First-principles data

## zinc-blende BP (F-43m), at 10 GPa
PBE+D3 results
hole eff. mass (directional harmonic avg.): 0.286 mₑ

## In₂ScAlN₄ (I-4m2, #119)
PBEsol results
hole eff. mass (directional harmonic avg.): 0.795 mₑ

## cristobalite-like boron orthophosphate, at a pressure of 4.5 GPa
mBJ results
remark: doubtful
hole eff. mass (directional harmonic avg.): 4.591 mₑ

## cubic cadmium(II) telluride, +1% biaxial strain in (001), no Poisson relaxation
PBE+SOC results
hole eff. mass (directional harmonic avg.): 0.092 mₑ
measured: unstrained CdTe (zincblende, F-43m): hole mass = 0.63 m_e (300 K)

## Mg₂CaSb₂ (P-3m1, #164), at a pressure of 2 GPa
LDA results
hole eff. mass (directional harmonic avg.): 0.208 mₑ

## hexagonal lanthanum oxysulphide, (0001)-plane biaxial strain: +4.5%
r2SCAN results
remark: doubtful
hole eff. mass (directional harmonic avg.): 2.045 mₑ

## β-cristobalite silicon(IV) oxide (I-42d, #122), (001)-plane biaxial strain: +1%
PBEsol results
hole eff. mass (directional harmonic avg.): 2.819 mₑ
strain energy E_s: 0.225 meV per atom
mean in-plane stress σ_∥ (positive = tensile): 0.393 GPa

## TiSiC₂ (P3m1, #156)
PBEsol results
hole eff. mass (directional harmonic avg.): 0.335 mₑ
VRH shear modulus G: 77.91 GPa
modulus of elasticity (Hill average): 204.2 GPa
single-crystal elastic constant C11: 345.9 GPa
single-crystal elastic constant C12: 131.1 GPa

## rutile hafnium(IV) oxide
PBE results
hole eff. mass (directional harmonic avg.): 2.063 mₑ

## layered LiCoO2 (R-3m), -1% biaxial strain in the (10-10) plane
PBEsol results
remark: doubtful
hole eff. mass (directional harmonic avg.): 3.749 mₑ
mean in-plane stress σ_∥ (positive = tensile): -3.485 GPa

## B4 zinc monoxide
LDA results
hole eff. mass (directional harmonic avg.): 0.439 mₑ
measured: hole mass = 0.59 m_e (wurtzite, single value)

## wurtzite cadmium(II) selenide (P6₃mc, #186), at a pressure of 1 GPa
LDA results
hole eff. mass (directional harmonic avg.): 0.137 mₑ
measured: CdSe (P63mc) at ambient pressure: hole mass = 0.6 m_e